r2SCAN run on Rh₂Sn₅ in C2/c, monoclinic finished: ρλ along the worst axis = 25.4 ×10⁻¹⁶ Ω m²
r2SCAN run on HfIr6Si4 in P-6m2 finished: ρλ along the worst axis = 25.2 ×10⁻¹⁶ Ω m²
r2SCAN run on YAu₄Sn₂ in R3̄m, rhombohedral finished: ρλ along the worst axis = 18.6 ×10⁻¹⁶ Ω m²
r2SCAN run on La6IrSn2 in P-62m finished: ρλ along the worst axis = 53.5 ×10⁻¹⁶ Ω m²
r2SCAN run on Ba2LaPt4Sn3 in P-4m2 finished: ρλ along the worst axis = 58.4 ×10⁻¹⁶ Ω m²
r2SCAN run on Pd5Cu2Au5 in C2/m finished: ρλ along the worst axis = 13.8 ×10⁻¹⁶ Ω m²
r2SCAN run on NiRhP in P6̄2m, hexagonal finished: ρλ along the worst axis = 18.6 ×10⁻¹⁶ Ω m²
r2SCAN run on Sc₂HfCu in P4/mmm, tetragonal finished: ρλ along the worst axis = 18.8 ×10⁻¹⁶ Ω m²